compound	symmetry	case	functional	remark	largest atomic spin magnetic moment [Bohr magnetons]
MnBiNbO5	P1	-	r2SCAN+rVV10	-	4.291
Fr2AgInCl6	Fm-3m	Mg atom occupying an In lattice site (MgIn), 1 in 4	r2SCAN+rVV10	-	0.112
Ra2LaOsO6	Fm-3m	-	HSE06	not the ground state	1.703
Ba2SeTe	R-3m	Sb atom occupying a Te lattice site (SbTe), 1 in 7	r2SCAN	doubtful	0.583
SnGe2Si5	P-42m	Bi substituting for Sn, 1 in 4	r2SCAN	doubtful	0.010
Ba3Tb2O5Cl2	I4/mmm	-	optB86b-vdW+U	-	5.876
Ga3AlP2As2	Cmm2	neutral Ga-on-As antisite, 32-atom cell	LDA	-	0.009
W2TiVO8	P2/m	-	HSE12s	not the ground state; doubtful: the run may have ended in a false, metastable or unconverged electronic or spin state	1.694
MgCoO3 (0001) surface	R-3	13.5 Å film	HSE06	-	1.045
ilmenite-type ZnSnO3	R-3	Re substituting for Zn, 1 in 8	HSE06	doubtful: differences from other cells or methods may come from unequal k-meshes, smearings or other settings	1.808
CmCl3 (10-10) surface	P63/m	12.7 Å film	r2SCAN	-	6.777
RuCuO4	Pnc2	Fe atom occupying a Ru lattice site (FeRu), 1 in 4	r2SCAN	-	2.414